[r2SCAN+rVV10] hexagonal sodium bismuthide (P63/mmc): modulus of rigidity (G) = 12.9 GPa, modulus of elasticity = 31.8 GPa, negative ratio of transverse to axial strain = 0.23, theoretical density = 3.81 g/cm^3, incompressibility K = 19.6 GPa, universal anisotropy index A^U = 0.68; vs expt.: density 3.7 g/cm³ (hexagonal, calculated density)
[r²SCAN] Cu2ScAlO4 (P-3m1): modulus of rigidity (G) = 60.2 GPa, modulus of elasticity = 161 GPa, negative ratio of transverse to axial strain = 0.34, theoretical density = 4.83 g/cm^3, incompressibility K = 154 GPa, universal anisotropy index A^U = 2.6
[r²SCAN] Cu2ZrSe2S (C2/m): modulus of rigidity (G) = 22.3 GPa, modulus of elasticity = 58.1 GPa, negative ratio of transverse to axial strain = 0.31, theoretical density = 5.43 g/cm^3, incompressibility K = 45.5 GPa, universal anisotropy index A^U = 0.93
[r²SCAN] VMnFeAl (F-43m): modulus of rigidity (G) = 55.3 GPa, modulus of elasticity = 143 GPa, negative ratio of transverse to axial strain = 0.29, theoretical density = 5.88 g/cm^3, incompressibility K = 115 GPa, universal anisotropy index A^U = 4.7